## rhombohedral K<sub>2</sub>Cd<sub>3</sub>F<sub>8</sub> [R-3m]
DFT (r2SCAN) results
misfit strain for the best symmetry-preserving match to 4H-SiC(0001): 10.5 %
lattice mismatch strain on 4H-SiC(0001) (best simple match that preserves symmetry): 10.5 %
ε<sub>misfit</sub> on 4H-SiC(0001) (best simple lattice match): 10.5 %